Calculated properties

At the BEEF-vdW level, Hf₅NbRu₆(001) (space group No. 71) (6.8 Å thin film) (remark: doubtful: it includes the strain energy of another functional's geometry) shows a γ_surf of 2.3 J/m2.
According to MS0, Ag₂InBS₄(100) (space group No. 82) (13.9 Å thin film) (remark: doubtful: it includes the strain energy of another functional's geometry) has a γ_surf of 0.6 J/m2.
At the HSE level, Ta₄WRu(110) (space group No. 123) (6.8 Å thin film) (remark: doubtful: it includes the strain energy of another functional's geometry) shows a γ_surf of 3.1 J/m2.
At the DFT-LDA level, CaPtH₄(100) (space group No. 71) (11.6 Å thin film) (remark: doubtful: it includes the strain energy of another functional's geometry) shows a γ_surf of 0.7 J/m2.
According to HSE, the (110) surface of Sc3PdO (space group Cmcm) (6.4 Å film) (remark: doubtful: it includes the strain energy of another functional's geometry) has a γ_surf of 1.4 J/m2.
According to r²SCAN+D3(BJ)-ATM, La₂Pd₆Sn(10-11) (space group No. 164) (11.6 Å thin film) has a γ_surf of 1.4 J/m2.
At the HSE level, Zr₂TiZn₃(101) (space group No. 123) (9.2 Å thin film) (remark: doubtful: it includes the strain energy of another functional's geometry) shows a γ_surf of 2.0 J/m2.
According to SevenNet-0 (machine-learned potential), TiNb₂V(110) (space group No. 216) (9.0 Å thin film) has a γ_surf of 2.3 J/m2.
At the GGA-PBEsol level, Ca₂Y₂Au₃(0001) (space group No. 166) (16.3 Å thin film) shows a γ_surf of 0.9 J/m2.
According to HSE, the (11-20) surface of Ru2Co (space group P-6m2) (4.0 Å film) (remark: doubtful: it includes the strain energy of another functional's geometry) has a γ_surf of 2.6 J/m2.
According to DFT-LDA, V₂SnO₆(11-20) (space group No. 162) (9.7 Å thin film) (remark: doubtful: it includes the strain energy of another functional's geometry) has a γ_surf of 0.9 J/m2.
According to GGA-PBEsol, the (11-20) surface of Pt2PdGe4 (space group R-3m) (9.9 Å film) has a γ_surf of 1.1 J/m2.
According to r²SCAN, Nb₂Ru₃Al(110) (space group No. 123) (8.7 Å thin film) has a γ_surf of 2.2 J/m2.
According to SevenNet-0 (machine-learned potential), YIr₂B₂(010) (space group No. 70) (4.6 Å thin film) has a γ_surf of 1.4 J/m2.
At the r²SCAN level, Sc₃Ru₂Ga(101) (space group No. 123) (12.2 Å thin film) shows a γ_surf of 2.1 J/m2.
According to HSE, the (100) surface of La5Se4S (space group I4/mmm) (8.5 Å film) (remark: doubtful: it includes the strain energy of another functional's geometry) has a γ_surf of 0.9 J/m2.
At the GGA-PBEsol level, H₂InPO₅(001) (space group No. 2) (13.0 Å thin film) shows a γ_surf of 0.3 J/m2.
At the HSE level, ScTi₄Ir₅(110) (space group No. 123) (4.2 Å thin film) (remark: doubtful: it includes the strain energy of another functional's geometry) shows a γ_surf of 2.2 J/m2.
According to HISS+SOC, Tl₂HgSnTe₄(100) (space group No. 121) (4.2 Å thin film) (remark: doubtful: it includes the strain energy of another functional's geometry) has a γ_surf of 0.2 J/m2.
According to HSEsol, LaFe(11-20) (space group No. 166) (3.9 Å thin film) (remark: doubtful: it includes the strain energy of another functional's geometry) has a γ_surf of 1.0 J/m2.
At the GGA-PBEsol level, the (10-10) surface of Ta2Fe3Ga (space group P63/mmc) (4.2 Å film) shows a γ_surf of 3.3 J/m2.
According to r²SCAN+rVV10, Mg₂GeSiO₆(010) (space group No. 14) (7.6 Å thin film) has a γ_surf of 1.8 J/m2.
According to r²SCAN, the (001) surface of PtSbSe (space group P213) (12.7 Å film) (remark: doubtful: it includes the strain energy of another functional's geometry) has a γ_surf of 0.4 J/m2.
According to HSE, Cd₂ZnS₂Te(010) (space group No. 8) (6.2 Å thin film) has a γ_surf of 0.3 J/m2.
According to r²SCAN+rVV10, Ti₃Fe₂Ga(101) (space group No. 123) (8.3 Å thin film) (remark: doubtful: it includes the strain energy of another functional's geometry) has a γ_surf of 2.7 J/m2.
At the r²SCAN+rVV10 level, the (010) surface of Rb2CaZn2Se4 (space group C2/m) (4.1 Å film) shows a γ_surf of 0.4 J/m2.
At the OFR2 level, MgIr₄(110) (space group No. 87) (17.2 Å thin film) (remark: doubtful: it includes the strain energy of another functional's geometry) shows a γ_surf of 3.2 J/m2.
At the SevenNet-l3i5 (machine-learned potential) level, AcZnPO(100) (space group No. 129) (6.1 Å thin film) shows a γ_surf of 0.9 J/m2.
According to PET-MAD-S 1.6 (machine-learned potential), TaRhAl₂(110) (space group No. 123) (12.4 Å thin film) has a γ_surf of 2.1 J/m2.
At the TM level, CaZn(11-20) (space group No. 166) (10.9 Å thin film) (remark: doubtful: it includes the strain energy of another functional's geometry) shows a γ_surf of 0.9 J/m2.
According to GGA-PBEsol, Hf₄MnFe₃(110) (space group No. 123) (8.8 Å thin film) has a γ_surf of 2.5 J/m2.
According to DFT-LDA, Mg₂PtSn(0001) (space group No. 194) (8.4 Å thin film) (remark: doubtful: it includes the strain energy of another functional's geometry) has a γ_surf of 1.0 J/m2.